With r2SCAN+rVV10, we obtain for the In3 Te2 (01-12) surface (R-3m, no. 166) a work function of 4.26 eV.
With r2SCAN+rVV10, we obtain for C2 Nb3 (R-3m, no. 166) a spin polarisation of the current, negative for the minority spin of 0.00 %, a root-mean-square Fermi velocity of 6.27 10⁵ m/s, a lowest plasma frequency of any direction of 4.78 eV, a resistivity times mean free path of 12.3 10⁻¹⁶ Ω m², a resistivity times mean free path, along the best axis of 10.4 10⁻¹⁶ Ω m² and a resistivity times mean free path, along the worst axis of 13.5 10⁻¹⁶ Ω m².